Computed values

NaPt3B (sodium platinum boride) (space group P6/mmm) / r2SCAN / resistivity times mean free path along worst axis 14.0 ×10⁻¹⁶ Ω m²
C20H34N6NiO4 (space group P-1) / r2SCAN+rVV10 / mean Bader charge (N) -1.12 e / mean Bader charge (H) 0.08 e / mean Bader charge (Ni) 1.21 e / mean Bader charge (C) 0.40 e / mean Bader charge (O) -1.27 e